crystal & case & functional & remark & initial-state O 1s core-level binding energy shift relative to the O average in the defect-free film [eV] & O 1s BE shift (initial state only, same atom, defective minus pristine) [eV] \\
\hline
InGaZnO$_4$ in the amorphous phase & O atom (bonded to 1 In, 2 Ga and 1 Zn; 2.75 Å from the defect) at interstitial H (charge -1; as H on metal; nearest metals Ga at 1.7 Å, Zn at 1.7 Å, Ga at 3.0 Å, In at 3.3 Å and Ga at 3.4 Å) & r2SCAN meta-GGA & not checked against measurements; a learned potential made the glass; the structure isn't a minimum in HSE06; usually not the lowest form at this charge; without the cell's charged background, about 0.2 eV higher per unit of positive charge; with the core hole its sign may differ & -0.02 & -0.21 \\